Calculated properties

Calculations on FeCo11 in P-3m1 with DFT-r2SCAN yield a bulk modulus of 209 GPa.

Calculations on Fe5Pt4Ge in P4/m with DFT-r2SCAN yield a bulk modulus of 200 GPa.

Calculations on ZrCoP in P-62m with DFT-r2SCAN yield a bulk modulus of 190 GPa.

Calculations on Ba2TaMoO6 in Fm-3m with DFT-r2SCAN yield a bulk modulus of 173 GPa.

Calculations on tetragonal Na3SbS4 in P-421c with r2SCAN+rVV10 yield a bulk modulus of 26 GPa.

With r2SCAN+rVV10, we obtain for CsRh4Pd6Zn4As4 in P4/mmm a bulk modulus of 97 GPa.

Calculations on CuGeO3 in C2/m with r2SCAN+U+rVV10 yield a bulk modulus of 60 GPa. Experiment gives CuGeO3 (Pmma) a bulk modulus of 40 GPa.

With DFT-r2SCAN, we obtain for GdMg11Si12O36 in Pmm2 a bulk modulus of 210 GPa.

Calculations on AuInSn in F-43m with DFT-r2SCAN yield a bulk modulus of 73 GPa.

Calculations on Ac3FeAl2O9 in P-3m1 with r2SCAN+U yield a bulk modulus of 196 GPa.

Calculations on Na13Ta3W2Se20 in Cc with r2SCAN+rVV10 yield a bulk modulus of 19 GPa.

With r2SCAN+rVV10, we obtain for Rb8Hg2Al5VTe16 in P-42m a bulk modulus of 22 GPa.